Calculated properties

transition-state theory on HSE06-D3(BJ)//r2SCAN+rVV10 (no better than guessing on published processes) gives the initial uptake of MoCl5 after the inhibitor butanethiol (100 Pa; a layer with a one-molecule gap in each cell wherever it stays) on Cu2O(100) model of Cu native oxide with 5.6 bridging OH nm⁻² compared with amorphous SiO2 with 4.1 OH nm⁻² (precursor at 10 Pa) (remark: r2SCAN+rVV10 missed its lab check on sticking probabilities; first steps on ideal surfaces, not a film's selectivity; one patch of a glass that a learned potential made; the slab has a lower form; this approach missed its lab check on selectivity; uptake on SiO2 may be too low; uptake on oxidised Cu may be too low) a log10 of the uptake rate on oxidised Cu over that on SiO2 (400 °C) of -1.3 and a log10 of the uptake rate on oxidised Cu over that on SiO2 (550 °C) of -1.2.